At the DFT-LDA level, a 2D sheet of ordered Zr0.5Ti0.5BiBr shows an electronic density of states near the Fermi level (within about 0.2 eV) of 0.637 states/eV per atom and a maximum atom-resolved spin moment of 0.000 Bohr magnetons.

According to rSCAN, ordered Ge0.5SiSn0.5C [Cm, No. 8] ((100) in-plane biaxial strain of +1.5%) has an electronic density of states near the Fermi level (within about 0.2 eV) of 0.042 states/eV per atom, an energy relative to the unstrained structure of 6.233 meV per atom and an average in-plane normal stress (+ tensile, − compressive) of 4.307 GPa.

At the GGA-PBEsol level, HfCrC2 [R-3m, No. 166] shows an electronic density of states near the Fermi level (within about 0.2 eV) of 0.678 states/eV per atom, an average Fermi velocity of 2.791 10⁵ m/s, a spin polarisation near the Fermi level of 52.54 % and a maximum atom-resolved spin moment of 1.522 Bohr magnetons.

At the GGA-PBE level, BiAuNiSn [P3m1] shows an electronic density of states near the Fermi level (within about 0.2 eV) of 0.508 states/eV per atom, an average Fermi velocity of 7.065 10⁵ m/s, a Drude plasma energy ħω_p averaged over directions of 5.949 eV, an intraband plasma energy for polarisation parallel to the basal plane of 6.409 eV, an intraband plasma frequency ω_p (E ∥ c) of 4.901 eV and an orientation-averaged ρλ product of 11.29 10⁻¹⁶ Ω m².

At the rev-vdW-DF2 level, CuCrNI [R3m] (at 1 GPa) (remark: not the ground state) shows an electronic density of states near the Fermi level (within about 0.2 eV) of 0.549 states/eV per atom, an average Fermi velocity of 2.412 10⁵ m/s, a spin polarisation near the Fermi level of 66.44 % and a maximum atom-resolved spin moment of 2.978 Bohr magnetons.

At the WC level, La2Li3Ag [R-3m, No. 166] shows an electronic density of states near the Fermi level (within about 0.2 eV) of 1.148 states/eV per atom.

At the GGA-PBE level, Mg4AuBi2Sb3 [Pm] (+2.4% uniaxial strain along [100]) shows an electronic density of states near the Fermi level (within about 0.2 eV) of 0.100 states/eV per atom, an energy relative to the unstrained structure of 1.497 meV per atom and a uniaxial stress σ (positive in tension) of 0.652 GPa.

At the GGA-PBE level, a sheet of NbSe2 (on the lattice of NbS2) shows an electronic density of states near the Fermi level (within about 0.2 eV) of 0.917 states/eV per atom.

According to GGA-PBE, ZrTi2N3 [P-3m1, No. 164] has an electronic density of states near the Fermi level (within about 0.2 eV) of 0.353 states/eV per atom.

At the RPBE level, FeCoNi2B4 [Pm] shows an electronic density of states near the Fermi level (within about 0.2 eV) of 0.441 states/eV per atom.

At the PBE+D2 level, A15 V3Sn [Pm-3n, No. 223] ((001) in-plane biaxial strain of +1.5%) shows an electronic density of states near the Fermi level (within about 0.2 eV) of 1.421 states/eV per atom.

According to GGA-PBE, ordered Ta0.2Nb0.8N [R-3m, No. 166] (under an applied pressure of 6 GPa) (remark: doubtful) has an electronic density of states near the Fermi level (within about 0.2 eV) of 0.416 states/eV per atom.

According to BLYP, hexagonal close-packed Sn has an electronic density of states near the Fermi level (within about 0.2 eV) of 0.643 states/eV per atom.

At the DFT-LDA level, AuIn3 [Immm, No. 71] (constrained to the CuIn3 lattice) shows an electronic density of states near the Fermi level (within about 0.2 eV) of 0.346 states/eV per atom.

At the RPBE level, BaMnSb2 [I4/mmm, No. 139] (remark: not the ground state; doubtful) shows an electronic density of states near the Fermi level (within about 0.2 eV) of 0.745 states/eV per atom.

At the GFN1-xTB (tight binding) level, AlB4As5 [R3m] shows an electronic density of states near the Fermi level (within about 0.2 eV) of 0.058 states/eV per atom.

According to GGA-PBE, a sheet of Re2SSe3 (on the lattice of W2SSe3) has an electronic density of states near the Fermi level (within about 0.2 eV) of 0.378 states/eV per atom.

At the DFT-LDA level, VRuSi [F-43m] shows an electronic density of states near the Fermi level (within about 0.2 eV) of 1.591 states/eV per atom, an average Fermi velocity of 2.272 10⁵ m/s, a VRH shear modulus G of 35.56 GPa, a Young's modulus E in the Hill approximation of 100.7 GPa, a stiffness matrix element C11 of 241.6 GPa and a stiffness matrix element C12 of 179.5 GPa.

At the r²SCAN level, MgOsO3 [R-3] shows an electronic density of states near the Fermi level (within about 0.2 eV) of 0.405 states/eV per atom, a spin polarisation near the Fermi level of 81.42 % and a maximum atom-resolved spin moment of 0.863 Bohr magnetons.

According to PW91, Ir3Cu5 [Cmm2, No. 35] (constrained to the Ir3Co5 lattice) has an electronic density of states near the Fermi level (within about 0.2 eV) of 0.673 states/eV per atom.

According to DFT-LDA, ordered Zr0.5Ti0.5N [P4/mmm, No. 123] has an electronic density of states near the Fermi level (within about 0.2 eV) of 0.397 states/eV per atom and an average Fermi velocity of 7.581 10⁵ m/s.

At the GGA-PBE level, NbSbI [P3m1, No. 156] (constrained to the NbAsI lattice) shows an electronic density of states near the Fermi level (within about 0.2 eV) of 0.762 states/eV per atom and an average Fermi velocity of 3.951 10⁵ m/s.

According to r²SCAN, a 2D sheet of VZrSe4 has an electronic density of states near the Fermi level (within about 0.2 eV) of 0.301 states/eV per atom, a spin polarisation near the Fermi level of 69.84 % and a maximum atom-resolved spin moment of 1.444 Bohr magnetons.

At the GGA-PBEsol level, ordered Ta0.5Nb0.5VSi2 [Pmmm, No. 47] shows an electronic density of states near the Fermi level (within about 0.2 eV) of 0.624 states/eV per atom.

According to RPBE, Fe3Co4Pt [I4/mmm, No. 139] has an electronic density of states near the Fermi level (within about 0.2 eV) of 0.611 states/eV per atom, a spin polarisation near the Fermi level of -46.60 % and a maximum atom-resolved spin moment of 2.826 Bohr magnetons.

At the LDA (VWN) level, ZrTa4C5 [R-3m, No. 166] shows an electronic density of states near the Fermi level (within about 0.2 eV) of 0.283 states/eV per atom.

At the GGA-PBEsol level, CoNiCu [P3m1, No. 156] (-3% [1-100] uniaxial strain) shows an electronic density of states near the Fermi level (within about 0.2 eV) of 1.112 states/eV per atom, an average Fermi velocity of 2.950 10⁵ m/s, a spin polarisation near the Fermi level of -68.24 % and a maximum atom-resolved spin moment of 1.622 Bohr magnetons.

According to WC, Ti3AlSi [Pm-3m] has an electronic density of states near the Fermi level (within about 0.2 eV) of 0.823 states/eV per atom.

According to GGA-PBEsol, HfNbN2 [P-6m2, No. 187] has an electronic density of states near the Fermi level (within about 0.2 eV) of 0.337 states/eV per atom.

At the DFT-LDA level, SrCd2PSb [P3m1, No. 156] shows an electronic density of states near the Fermi level (within about 0.2 eV) of 0.029 states/eV per atom.

According to AM05, NiMo3 [P2/m, No. 10] (constrained to the WMo3 lattice) has an electronic density of states near the Fermi level (within about 0.2 eV) of 1.095 states/eV per atom and an average Fermi velocity of 2.926 10⁵ m/s.

At the LAK level, TiPdZn2 [Fm-3m, No. 225] (+0.8% [110] uniaxial strain) shows an electronic density of states near the Fermi level (within about 0.2 eV) of 0.460 states/eV per atom and an average Fermi velocity of 3.217 10⁵ m/s.